formula; space group; functional; result
Sn2Ga2Ag7Mg; #65; DFT (r2SCAN); theoretical E_gap with SO coupling 0.00 eV
BiBaKO4; #107; DFT (r2SCAN); "magnitude of C_Q(Ba) 37.1 MHz; highest ν_NQR(Ba) 18.5 MHz; electric field gradient (EFG) V_zz at bismuth nuclei -44.2 ×10²¹ V/m²; η_Q(Bi) 0.00; magnitude of C_Q(Bi) 451 MHz; highest ν_NQR(Bi) 75.1 MHz"